Task: estimate the r2SCAN meta-GGA result for the Co4S3Sb6Sn3(02-21) surface in R-3, #148 (NSP calculation).
Answer: surface energy 0.89 J/m2